Crystal  Symmetry  System  Functional  Remark  Mean electron effective mass [electron masses]
monoclinic Ge₂ZrF₈  C2/m  -  r²SCAN+rVV10  doubtful  1.47
monoclinic Hf₂ZrS₂Se₄  C2/m  atomically thin sheet, 2 layers thick  vdW-DF-C09  doubtful  0.37
Al3GaGe2O10  Pnn2  -  DFT-PBEsol  -  0.37
monoclinic Al₃Ga₂N₃As₂  C2  -  DFT-r2SCAN  doubtful  0.16
orthorhombic InGaSe₂  Pmma  atomically thin sheet, 1-layer  DFT (LDA)  -  0.15
TaNO  C2/m  -  DFT-r2SCAN  doubtful  1.19
Zr2GeSiO8  C2  -  DFT-PBEsol  -  0.76
trigonal Li₂TeF₆  P3̄1m  -  DFT (LDA)  doubtful  1.38